Computed values

At the r2SCAN+rVV10 level, bis(cyclopentadienyl)ruthenium adsorbed on bare amorphous HfO2 (1.19 nm² cell) (remark: one patch of a glass that a learned potential made) shows a shortest C–Hf distance between the molecule and the surface (C in the molecule, Hf in the surface) of 2.67 Å and a net Bader charge of the adsorbed molecule of 0.08 e.